[DFT-PBEsol] Hf2CSi (Pmn21), (100) face, film thickness 4.8 Å: surface formation energy = 2.6 J m⁻²
[MACE-MPA-0 (machine-learned potential)] ordered GaP0.5As0.25Sb0.25 (R3m), (11-20) face, film thickness 4.1 Å: surface formation energy = 0.5 J m⁻²
[DFT-PBE] BeZnSTe (R3m), (11-20) surface, 7.8 Å film: surface formation energy = -0.1 J m⁻²
[SevenNet-l3i5 (machine-learned potential)] V4GaS8 (F-43m), (001) surface, 4.9 Å film: surface formation energy = 0.3 J m⁻²
[DFT (LDA)] GaSn (I-4m2), (100) face, film thickness 8.3 Å (remark: doubtful: it includes the strain energy of another functional's geometry): surface formation energy = 0.6 J m⁻²
[PET-OMat-S (machine-learned potential)] α-Ta2C (P-3m1), (10-10) face, film thickness 16.1 Å: surface formation energy = 3.2 J m⁻²
[DFT-PBE] TaN (P63/mmc), (10-10) face, film thickness 10.1 Å: surface formation energy = 1.7 J m⁻²
[SevenNet-0 (machine-learned potential)] cotunnite HfO2, (001) face, film thickness 13.0 Å: surface formation energy = 0.9 J m⁻²
[PBE+D3(BJ)] SrCaSbI (P4/mmm), (110) face, film thickness 6.6 Å (remark: doubtful: it includes the strain energy of another functional's geometry): surface formation energy = 0.4 J m⁻²
[SevenNet-0 (machine-learned potential)] Hf2CO (R-3m), (10-10) face, film thickness 4.7 Å: surface formation energy = 1.8 J m⁻²
[DFT-r2SCAN] IrO2 (P42/mnm), (110) surface, 6.4 Å film: surface formation energy = 1.7 J m⁻²
[RPBE] CsKS (F-43m), (110) face, film thickness 10.9 Å: surface formation energy = 0.2 J m⁻²
[DFT-PBE] GaAl4As3Sb2 (R3m), (11-20) surface, 8.4 Å film: surface formation energy = 0.5 J m⁻²
[PET-MAD-S 1.6 (machine-learned potential)] VMoN2 (P-3m1), (10-10) surface, 9.6 Å film: surface formation energy = 2.2 J m⁻²
[DFT-PBE] LaNi2P2 (I4/mmm), (100) face, film thickness 6.0 Å: surface formation energy = 1.3 J m⁻²
[PET-OMat-S (machine-learned potential)] NiZnGa4 (C2/m), (100) face, film thickness 13.3 Å: surface formation energy = 0.6 J m⁻²
[DFT-PBEsol] ordered Ge0.5Sn0.5O2 (Cmmm), (010) face, film thickness 10.0 Å (remark: doubtful: it includes the strain energy of another functional's geometry): surface formation energy = 1.2 J m⁻²
[DFT-PBE] trigonal BaSi2, (11-20) face, film thickness 6.1 Å: surface formation energy = 0.5 J m⁻²
[DFT-PBE] In2PAs (P213), (001) surface, 7.4 Å film (remark: doubtful: the cells may differ in a second way, such as a distortion that only some of them made, so their differences needn't come from the stated change): surface formation energy = 0.2 J m⁻²
[MACE-MPA-0+D3(BJ) (machine-learned potential)] A-type Y2O3, (0001) face, film thickness 5.8 Å: surface formation energy = 1.0 J m⁻² [lab value: Y2O3 (cubic, Ia-3): mean surface energy = 1.66 J/m² (surface enthalpy)]
[PET-MAD-S 1.6 (machine-learned potential)] MnNi2Ge2 (Cmcm), (001) face, film thickness 14.4 Å (remark: doubtful): surface formation energy = 0.9 J m⁻²
[DFT-PBEsol] MgGeO3 ilmenite, (0001) face, film thickness 4.6 Å (remark: doubtful: it includes the strain energy of another functional's geometry): surface formation energy = 1.0 J m⁻²
[DFT-PBE] LaMnSi2 (Cmcm), (001) face, film thickness 4.0 Å: surface formation energy = 1.4 J m⁻²
[MACE-MPA-0+D3(BJ) (machine-learned potential)] cubic GaP, (110) face, film thickness 5.8 Å: surface formation energy = 1.0 J m⁻² [lab value: surface energy = 0.94 J/m² ((110) face, fracture energy, fracture experiments)]
[DFT-PBEsol] RuPt (P-6m2), (11-20) surface, 9.6 Å film: surface formation energy = 2.8 J m⁻²
[DFT-PBE] orthorhombic NiGe, (010) face, film thickness 3.5 Å: surface formation energy = 1.2 J m⁻²
[DFT-PBEsol] NiSbSe (P213), (001) surface, 12.1 Å film: surface formation energy = 0.6 J m⁻²
[DFT-r2SCAN] ordered Ta0.5Nb0.5WO4 (Cmm2), (010) face, film thickness 7.0 Å (remark: doubtful: it includes the strain energy of another functional's geometry): surface formation energy = 1.5 J m⁻²
[DFT-PBEsol] cubic ZnTe, (110) face, film thickness 12.9 Å: surface formation energy = 0.3 J m⁻² [lab value: surface energy = 0.56 J/m² ((110) face, fracture energy, fracture experiments)]
[PET-MAD-S 1.6 (machine-learned potential)] α′-Ag3In, (111) face, film thickness 9.8 Å: surface formation energy = 0.7 J m⁻²
[revPBE] altaite (PbTe), (001) face, film thickness 19.3 Å (remark: doubtful: it includes the strain energy of another functional's geometry): surface formation energy = 0.1 J m⁻²
[DFT-PBEsol] ordered Ca0.5Sr0.5O2 (I422), (100) face, film thickness 7.3 Å: surface formation energy = 1.0 J m⁻²